Calculated properties

CdGa4As4S (R3m), (01-120) surface, ending in CdGa4As4 over S, from the bulk band edges by DFT (r2SCAN) => ionization potential (IP) 5.15 eV
BaV₃O₈(001) (P2₁/m), O-terminated, with O and V beneath, from the bulk band edges by r²SCAN+U => ionization potential (IP) 7.83 eV
ordered CuGa₀.₅Al₀.₅SeS(001) (C2), CuGaSe₂-terminated, with CuAlS₂ beneath, from the bulk band edges by hybrid DFT (HSE06) => ionization potential (IP) 5.95 eV
PbZr3O8 (I-42m), (001) surface, ending in 2 O over PbZr, from the bulk band edges by hybrid DFT (HSE06) => ionization potential (IP) 8.17 eV
Bi₁₄MoO₂₄(1-11) (P1), BiO-terminated, with Bi₂O₃ beneath, from the bulk band edges by hybrid DFT (HSE06) => ionization potential (IP) 5.86 eV
TmNiBi (F-43m), (100) surface, ending in Ni over TmBi, from the bulk band edges by hybrid DFT (HSE06) (remark: 4f levels left out) => ionization potential (IP) 3.63 eV
CsFSI (CsNS₂O₄F₂) (P2₁/c), (001) slab, F-terminated, with O beneath, from the bulk band edges by hybrid DFT (HSE06) => ionization potential (IP) 8.84 eV
C₂H₁₀AlB₅N₂O₁₀(100) (Pc), O-terminated, with BO beneath, from the bulk band edges by hybrid DFT (HSE06) => ionization potential (IP) 9.56 eV